DFT results

SevenNet-0 (machine-learned potential) run on rhombohedral ordered Mg₀.₄Zn₀.₆O in No. 166, at 3 GPa finished: volume = 10 Å³ per atom